| Crystal | Space group | Functional | Energy of mixing from PtS2 and PtSe2 in the R-3m structure [meV/atom] |
|---|---|---|---|
| PtSeS | P2/m | rev-vdW-DF2 | 4.623 |